* C11H8CdClN3S (P-1): r²SCAN+rVV10 field gradient Vzz (Cl) -5.93 ×10²¹ V/m², field gradient's asymmetry (Cl) 0.93, quadrupole coupling size (Cl) 11.7 MHz, highest NQR line (Cl) 6.64 MHz
* TlBeF3 (Pnma): r2SCAN field gradient Vzz (Tl) 1.08 ×10²¹ V/m², field gradient's asymmetry (Tl) 0.89, field gradient Vzz (Be) -0.28 ×10²¹ V/m², field gradient's asymmetry (Be) 0.95, quadrupole coupling size (Be) 0.356 MHz, highest NQR line (Be) 0.203 MHz
* CrPd2Ag (P4/mmm): r2SCAN field gradient Vzz (Cr) 0.05 ×10²¹ V/m², field gradient's asymmetry (Cr) 0.00, quadrupole coupling size (Cr) 0.168 MHz, highest NQR line (Cr) 0.084 MHz, field gradient Vzz (Pd) -5.34 ×10²¹ V/m², field gradient's asymmetry (Pd) 0.42
* LaNiRhSb2 (P4/nmm): r2SCAN field gradient Vzz (La) -0.47 ×10²¹ V/m², field gradient's asymmetry (La) 0.00, quadrupole coupling size (La) 2.36 MHz, highest NQR line (La) 0.506 MHz, field gradient Vzz (Rh) -6.00 ×10²¹ V/m², field gradient's asymmetry (Rh) 0.00
* Sc3MgC4 (Immm): r2SCAN field gradient Vzz (Mg) 0.46 ×10²¹ V/m², field gradient's asymmetry (Mg) 0.04, quadrupole coupling size (Mg) 2.19 MHz, highest NQR line (Mg) 0.657 MHz, field gradient Vzz (C) -1.67 ×10²¹ V/m², field gradient's asymmetry (C) 0.36
* RaUS3 (Pnma): r²SCAN+rVV10 field gradient Vzz (Ra) -8.40 ×10²¹ V/m², field gradient's asymmetry (Ra) 0.85
* Sc6Mg5Ag (Cmmm): r2SCAN field gradient Vzz (Ag) -1.61 ×10²¹ V/m², field gradient's asymmetry (Ag) 0.84
* rubidium tellurate (C2/m): r2SCAN field gradient Vzz (Te) 1.48 ×10²¹ V/m², field gradient's asymmetry (Te) 0.11
* AgBiGe2S6 (C2/c): r2SCAN field gradient Vzz (Ge) -3.04 ×10²¹ V/m², field gradient's asymmetry (Ge) 0.54, quadrupole coupling size (Ge) 14.4 MHz, highest NQR line (Ge) 2.35 MHz
* NbW7 (P4/mmm): r2SCAN field gradient Vzz (Nb) 0.82 ×10²¹ V/m², field gradient's asymmetry (Nb) 0.00, quadrupole coupling size (Nb) 6.35 MHz, highest NQR line (Nb) 1.06 MHz
* Y3ZnGe3 (C2/m): r2SCAN field gradient Vzz (Zn) 1.68 ×10²¹ V/m², field gradient's asymmetry (Zn) 0.52, quadrupole coupling size (Zn) 4.96 MHz, highest NQR line (Zn) 1.42 MHz
* CdAlCl4 (P-1): r²SCAN+rVV10 field gradient Vzz (Cd) -15.8 ×10²¹ V/m², field gradient's asymmetry (Cd) 0.05, field gradient Vzz (Al) -0.94 ×10²¹ V/m², field gradient's asymmetry (Al) 0.01, quadrupole coupling size (Al) 3.32 MHz, highest NQR line (Al) 0.997 MHz
* Ba3Au3Ga2 (Cmcm): r2SCAN field gradient Vzz (Ga) 3.41 ×10²¹ V/m², field gradient's asymmetry (Ga) 0.53, quadrupole coupling size (Ga) 14.1 MHz, highest NQR line (Ga) 7.37 MHz
* La2IrPd (Amm2): r2SCAN field gradient Vzz (Pd) 6.96 ×10²¹ V/m², field gradient's asymmetry (Pd) 0.11, quadrupole coupling size (Pd) 111 MHz, highest NQR line (Pd) 33.3 MHz
* MgAl2Se2S2 (R-3m): r²SCAN+rVV10 field gradient Vzz (Mg) 0.073 ×10²¹ V/m², field gradient's asymmetry (Mg) 0.00, quadrupole coupling size (Mg) 0.350 MHz, highest NQR line (Mg) 0.105 MHz, field gradient Vzz (Al) -2.83 ×10²¹ V/m², field gradient's asymmetry (Al) 0.00
* neodymium(III) formate (R3m): r2SCAN field gradient Vzz (H) 2.39 ×10²¹ V/m², field gradient's asymmetry (H) 0.06, quadrupole coupling size (H) 0.165 MHz, highest NQR line (H) 0.127 MHz, field gradient Vzz (C) 4.48 ×10²¹ V/m², field gradient's asymmetry (C) 0.61
* Li4HP5O15 (P-1): r2SCAN field gradient Vzz (H) 1.54 ×10²¹ V/m², field gradient's asymmetry (H) 0.28, quadrupole coupling size (H) 0.106 MHz, highest NQR line (H) 0.087 MHz
* Sr8InGa2 (C2/m): r2SCAN field gradient Vzz (In) 4.89 ×10²¹ V/m², field gradient's asymmetry (In) 0.38, quadrupole coupling size (In) 91.3 MHz, highest NQR line (In) 15.0 MHz, field gradient Vzz (Ga) -3.77 ×10²¹ V/m², field gradient's asymmetry (Ga) 0.76
* La8RuIn3 (P63mc): r2SCAN field gradient Vzz (Ru) 4.21 ×10²¹ V/m², field gradient's asymmetry (Ru) 0.00, quadrupole coupling size (Ru) 46.8 MHz, highest NQR line (Ru) 14.0 MHz, field gradient Vzz (In) -3.14 ×10²¹ V/m², field gradient's asymmetry (In) 0.54
* RbBa2Cr2F11 (I4/mmm): r²SCAN+U field gradient Vzz (Rb) -2.47 ×10²¹ V/m², field gradient's asymmetry (Rb) 0.00, quadrupole coupling size (Rb) 7.97 MHz, highest NQR line (Rb) 3.99 MHz, field gradient Vzz (Ba) -2.84 ×10²¹ V/m², field gradient's asymmetry (Ba) 0.00
* C24H28EuLiN8S4 (C2): r²SCAN+rVV10 field gradient Vzz (Li) -0.049 ×10²¹ V/m², field gradient's asymmetry (Li) 0.81, quadrupole coupling size (Li) 0.047 MHz, highest NQR line (Li) 0.026 MHz
* ScNiRhSi3 (I4/mmm): r2SCAN field gradient Vzz (Sc) -0.40 ×10²¹ V/m², field gradient's asymmetry (Sc) 0.00, quadrupole coupling size (Sc) 2.11 MHz, highest NQR line (Sc) 0.453 MHz, field gradient Vzz (Ni) -2.95 ×10²¹ V/m², field gradient's asymmetry (Ni) 0.00
* Ti2InN (R-3m): r2SCAN field gradient Vzz (Ti) 1.18 ×10²¹ V/m², field gradient's asymmetry (Ti) 0.00, quadrupole coupling size (Ti) 7.02 MHz, highest NQR line (Ti) 1.50 MHz, field gradient Vzz (In) -24.1 ×10²¹ V/m², field gradient's asymmetry (In) 0.00
* ScPdSb (P63mc): r2SCAN field gradient Vzz (Sc) 1.04 ×10²¹ V/m², field gradient's asymmetry (Sc) 0.00, quadrupole coupling size (Sc) 5.52 MHz, highest NQR line (Sc) 1.18 MHz, field gradient Vzz (Pd) -1.64 ×10²¹ V/m², field gradient's asymmetry (Pd) 0.00
* RbYbGaTe3 (Cmcm): r²SCAN+rVV10 field gradient Vzz (Rb) 0.34 ×10²¹ V/m², field gradient's asymmetry (Rb) 0.12, quadrupole coupling size (Rb) 1.10 MHz, highest NQR line (Rb) 0.550 MHz, field gradient Vzz (Ga) 4.85 ×10²¹ V/m², field gradient's asymmetry (Ga) 0.93
* CsTlGeSeS2 (C2/m): r²SCAN+rVV10 field gradient Vzz (Cs) 4.15 ×10²¹ V/m², field gradient's asymmetry (Cs) 0.30, quadrupole coupling size (Cs) 0.344 MHz, highest NQR line (Cs) 0.073 MHz, field gradient Vzz (Tl) -10.9 ×10²¹ V/m², field gradient's asymmetry (Tl) 0.31
* Sc2CBr2 (R-3m): r²SCAN+rVV10 field gradient Vzz (Sc) 0.30 ×10²¹ V/m², field gradient's asymmetry (Sc) 0.00, quadrupole coupling size (Sc) 1.61 MHz, highest NQR line (Sc) 0.345 MHz, field gradient Vzz (C) 0.06 ×10²¹ V/m², field gradient's asymmetry (C) 0.00
* Mg3Ag4Ga (Immm): r2SCAN field gradient Vzz (Ga) -0.53 ×10²¹ V/m², field gradient's asymmetry (Ga) 0.23, quadrupole coupling size (Ga) 2.20 MHz, highest NQR line (Ga) 1.11 MHz
* MgAl4O7 (C2/c): r2SCAN field gradient Vzz (Mg) -0.95 ×10²¹ V/m², field gradient's asymmetry (Mg) 0.33, quadrupole coupling size (Mg) 4.59 MHz, highest NQR line (Mg) 1.35 MHz
* TiPtZn (P63/mmc): r2SCAN field gradient Vzz (Ti) 0.42 ×10²¹ V/m², field gradient's asymmetry (Ti) 0.07, quadrupole coupling size (Ti) 2.50 MHz, highest NQR line (Ti) 0.535 MHz, field gradient Vzz (Zn) 4.42 ×10²¹ V/m², field gradient's asymmetry (Zn) 0.01
* Sc5Co4Rh (P4/mmm): r2SCAN field gradient Vzz (Rh) -1.15 ×10²¹ V/m², field gradient's asymmetry (Rh) 0.00
* CoRh2Pd (R3m): r2SCAN field gradient Vzz (Co) -1.72 ×10²¹ V/m², field gradient's asymmetry (Co) 0.00, quadrupole coupling size (Co) 17.5 MHz, highest NQR line (Co) 3.74 MHz, field gradient Vzz (Pd) 0.86 ×10²¹ V/m², field gradient's asymmetry (Pd) 0.00